DFT results

1. Sc₄AgIn₂Ga(101̄0) in R3̄m, 7.0 Å film: WC (remark: doubtful: it includes the strain energy of another functional's geometry) surface formation energy 1.42 J m⁻²
2. Ga₂SSe₂ in I4₁md, Vac_S⁰ center, 30-atom cell, from the pure elements: HSE06 formation energy 2.60 eV